PBEsol on r2SCAN geometries gives Ti on Si's site (2.5 Å into the amorphous SiO2 from the electrode's outer plane; nearest its centre are Ti at 0.0 Å, O at 1.9 Å and O at 1.9 Å) in a stack of Mo(110)/a-SiO2/Mo(110) stack with 1.8 extra O atoms per nm² (remark: atoms' shifts narrowly missed their lab check; one small model of the interface; the stack has a lower, rebuilt form; includes a wider rearrangement of the stack) an initial-state O 1s binding-energy shift caused by the defect (one atom 4.0 Å from the defect's centre, the lower in value of 2 sorts there) of -0.24 eV, an initial-state O 1s binding-energy shift caused by the defect (mean over 2 atoms 4.0 Å from the defect's centre, the higher in value of 2 sorts there) of -0.06 eV and an initial-state O 1s binding-energy shift caused by the defect (one atom 4.1 Å from the defect's centre) of 0.14 eV. r2SCAN meta-GGA predicts that Sb on P's site in InAlP2 (P-4m2) has a Bader charge of the Sb atom (defect charge +1) of -1.04 e and a Bader charge of the Sb atom (defect charge 0) of -1.23 e. r2SCAN with semicore states gives an In atom (bonded to 5 O at 2.09 to 2.20 Å) in In-Zn-O in the amorphous phase (In:Zn at. ratio 5:1) (sample 3, generated by quenching, no defect introduced) (remark: such values missed their lab check, which had only other elements; a learned potential made the glass) a quadrupole coupling C_Q of ¹¹⁵In of 234 MHz. LAK on r2SCAN geometries gives an In atom (bonded to 6 O at 2.12 to 2.28 Å) in amorphous-phase In2O3 (sample 7, generated by quenching, no defect introduced) (remark: such values missed their lab check, which had only other elements; a learned potential made the glass) a quadrupole coupling C_Q of ¹¹⁵In of 195 MHz. optB88-vdW//rev-vdW-DF2 gives atomic hydrogen adsorbed on rhodium (111) with hydrogen preadsorbed at 9.9 atoms/nm² (simulation cell of 1.01 nm² in the surface plane) (remark: the same calculation in rev-vdW-DF2 missed its lab check on clean surfaces) a formation energy (against H2(g)) of -0.41 eV and a change in adsorption energy from the clean surface (positive if weaker) of 0.05 eV. r2SCAN meta-GGA gives an H atom (neighbours In at 1.89 Å (which has 5 O), In at 2.12 Å (5 O), In at 2.44 Å (5 O); nearest O at 2.75 and 2.76 Å) at an O vacancy holding one H (charge +1; as H on metal; the missing O was bonded to 4 In; nearest metals In at 2.0 Å, In at 2.2 Å, In at 2.3 Å, In at 2.6 Å and In at 3.6 Å) in In-Ga-O in the amorphous phase (In:Ga at. ratio 2:1) (remark: such values missed their lab check, which had only other elements; a learned potential made the glass) a quadrupole coupling C_Q of ²H of 0.043 MHz and a field-gradient asymmetry η of 0.37. HSE06 hybrid DFT predicts that substitutional titanium on the gallium site (Ti_Ga) in cubic gallium phosphide (charge 0, spin 1/2, about D2 symmetry, nucleus: Ga with 4 P at 2.35 to 2.36 Å, 3.89 Å from the atom with the most spin, mean of 4 alike) (remark: the isotropic part lacks core polarization) has a principal ⁶⁹Ga hyperfine value (smallest in size) of 62.4 MHz, a principal ⁶⁹Ga hyperfine value (middle in size) of 62.6 MHz and a principal ⁶⁹Ga hyperfine value (largest in size) of 70.4 MHz. PBEsol on HSE06 geometries predicts that substitutional iron on the titanium site (Fe_Ti) in rutile (titanium dioxide) (charge -1, spin 5/2, about D2h symmetry, nucleus: O with 2 Ti at 1.90 to 1.91 Å and 1 Fe at 2.02 Å, 2.02 Å from the atom with the most spin, mean of 2 alike) has an isotropic ¹⁷O hyperfine coupling a of -11.1 MHz, an axial ¹⁷O hyperfine coupling b (A∥ = a + 2b) of -1.28 MHz, a quadrupole coupling eQVzz/h of ¹⁷O of -2.07 MHz and a net spin on the atom (in its Voronoi cell) of 0.088 electrons. ωB97M-V//ωB97X-D3(BJ) gives the reactant complex of the gas-phase insertion ScCp2Cl + SiF2 → Sc(SiClF2)Cp2 (multiplicity: singlet) (remark: not checked against measurements) an enthalpy at 298 K relative to the separated reactants of -99.6 kJ/mol. r2SCAN+rVV10 gives the reaction GeH4(g) → GeH3* + H* (dissociative adsorption; GeH3 goes to the Al atom and H to the N atom) at two top atoms that face each other across a trough (bare Al and bare N) on clean (10-10) surface of AlN (1.23 nm² slab cell) (remark: this method missed its lab check on barriers) an activation barrier (from the adsorbed state) of 0.37 eV, a transition-state energy (relative to the separated reactants) of -0.20 eV and a reverse barrier of 1.76 eV. r2SCAN+rVV10 gives lone zirconium atom on a free-standing one-layer 1T-PtS2 membrane with two S vacancies, one in each face and as near each other as possible (as adsorbed) (remark: this method missed its lab check) a distance from the sheet's mid-plane of 1.41 Å. HISS gives O_i in the interfacial region of HfO2 on Ge(001) (7.2 Å into the Ge from interface 2, the lower (001) face of Ge against HfO2, bonded to 2 Ge at charge 0, Fermi level at the VBM of Ge, against O2 molecules) (remark: one site in one model; not checked against measurements) a formation energy (charge 0) of -1.44 eV. r2SCAN+rVV10 gives an SnS-type monolayer of SiTe (in a form with the polar displacement turned along the zigzag axis, on the polar form's lattice) (remark: not checked against measurements; the gap closes away from the polar form, so it's sensitive to the k-mesh; the gap closes, so it's sensitive to the k-mesh) an energy relative to the polar form of 105.81 meV per 4-atom cell. finite-field PBEsol gives those unreacted Si-H bonds that were held in place (2 per cell) around the step O-H* + MoO2Cl2 → O-MoO2Cl* + HCl on Si(100)-(2×1) with 0.5 ML OH and 0.5 ML H (one of each on every dimer, OH all on one side of the row) (lateral cell size 1.2 nm²) (remark: not checked against measurements; the product may have lower forms; each bond is taken as a local mode) a summed infrared intensity of their stretches (after the step, field normal to the surface) of 16 km/mol. PBE0-D3(BJ) on r2SCAN+rVV10 geometries gives one triplet O2 molecule in vitreous MgSiO3 (at one cell's bottleneck, in a ring of 2 Mg, 4 Si and 6 O atoms, centred 1.97 Å from the nearest atom of the undisturbed glass, closest contact O to O 2.25 Å) (remark: not checked against measurements; a learned potential made the glass; bonds of the glass change; the search can miss sites where the gas takes an electron or reacts; a lower path may be missing) a barrier to permeation (highest point of the easiest path through the glass, relative to the free gas) of 2.91 eV and a barrier to diffusion (highest point of the easiest path through the glass, relative to the lowest site) of 2.43 eV. DD-r2SCAN gives interstitial hydrogen (H_i) in sphalerite zinc telluride (N↑ − N↓ equivalent to 1 μB at q = 0 and 0 μB at q = -1) (remark: one charge is never the lowest (negative U)) a mass-weighted displacement ΔQ between the charge states (0/-1) of 14.67 amu^½ Å and a largest displacement of an atom between the charge states (0/-1) of 2.40 Å. r2SCAN meta-GGA gives 4H-SiC (space group P6₃mc) in which Cd replaces 2.78% of the Si atoms (1.3×10²¹ cm⁻³) (ordered neutral h-site dopants, 4 C neighbors, undoped-host lattice (r2SCAN), site sym. 3m, w/o SOC) (remark: not checked against measurements; another form is close in energy, and other methods may prefer it) a shift on doping of the lowest level into which the conduction band edge splits (minority spin) of 0.072 eV, a spectral weight of the lowest level into which the conduction band edge splits (minority spin) of 68 %, a shift on doping of the second-lowest level into which the conduction band edge splits (minority spin) of 0.359 eV and a spectral weight of the second-lowest level into which the conduction band edge splits (minority spin) of 26 %. harmonic transition-state theory on RPBE//rev-vdW-DF2 predicts that the reaction SiH(CH3)3* → Si(CH3)3* + H* on Mo(110) precovered with 7.1 CH3 per nm² (1.12 nm² cell) (remark: any barrier to entering the layer is left out; may be too fast, as any rise to the separated fragments isn't counted) has a log10 of the reaction probability per collision from the gas (300 °C, if the layer doesn't block it) of -20.0. DD-r2SCAN gives substitutional yttrium on the zirconium site (Y_Zr) in ordered Hf0.5Zr0.5O2 (Pc) (N↑ − N↓ equivalent to 1 μB at q = 0 and 0 μB at q = -1) (remark: the same atoms are lower as another defect; such values missed their lab check) a vertical emission energy if radiative (electron capture at charge 0) of 4.01 eV. r2SCAN meta-GGA predicts that a Zn atom (bonded to 4 O; 2.45 Å from the defect) at interstitial H (charge -1; as a hydroxyl; nearest metals Zn at 2.4 Å, In at 2.4 Å, Zn at 2.4 Å, In at 2.5 Å and Zn at 2.9 Å) in amorphous In-Ga-Zn oxide (In:Ga:Zn = 5:1:6) (remark: not checked against measurements; a learned potential made the glass; the structure isn't a minimum in HSE06; it may ionize in a larger cell; metals trap two of the electrons, and in HSE06 such forms are almost never as stable as charge +1; without the cell's charged background, about 0.2 eV higher per unit of positive charge; with the core hole its sign may differ) has an initial-state Zn 1s binding-energy shift (relative to its element's mean in the defect-free film) of -0.08 eV and an initial-state Zn 1s binding-energy shift (relative to the same atom without the defect) of 0.30 eV. r2SCAN+rVV10 with PBEsol's Born charges and ε∞ gives Cd-doped rock-salt MgO (8 Cd replacing Mg in 16 formula units) (single stress-free SQS, space group P1, pseudocubic axes a ≤ b ≤ c, single-domain response at 0 K and constant strain) (remark: this method missed its lab check; r2SCAN+rVV10 misses the rise in permittivity seen in real (Be,Mg)O films) a lowest principal static permittivity of 19.9, a middle principal static permittivity of 22.7 and a highest principal static permittivity of 29.5. rev-vdW-DF2//r2SCAN+rVV10 gives the etch step I(g) → I (on the site's own Ge), with none of the surface's bonds parted (the first reaction of I• near the Ge-Ge back bond of (*Ge)3GeI) on Ge(111) covered by 1 ML H (one per top Ge atom) (lateral cell area of 1.25 nm²) (remark: not checked against measurements; its electronic state is in doubt; the product is barely a minimum; without the halogen atom's spin-orbit coupling) a reaction energy (from the separated reactants to the product) of -0.48 eV. HSE06 on r2SCAN geometries predicts that an H atom (of a hydroxyl; nearest O at 0.970 and 2.35 Å; its O has Ga at 2.01 Å (which has 4 O), Ga at 2.01 Å (3 O)) at interstitial H (charge -1; as a hydroxyl; nearest metals Ga at 2.4 Å, Ga at 2.5 Å, Ga at 2.6 Å, Ga at 3.1 Å and Ga at 3.2 Å) in Ga-Zn-O in the amorphous phase (Ga:Zn at. ratio 5:1) (remark: such values missed their lab check, which had only other elements; a learned potential made the glass; metals trap two of the electrons; includes a lasting rearrangement of the glass) has a quadrupole coupling C_Q of ²H of 0.291 MHz and a field-gradient asymmetry η of 0.04. r2SCAN+rVV10 gives a perovskite cell of 8 KTaO3 units with 4 of its tantalum atoms replaced by niobium (one SQS realization, σ = 0, space group Cc) (remark: not checked against measurements) a largest displacement of O from its ideal site of 0.01 Å.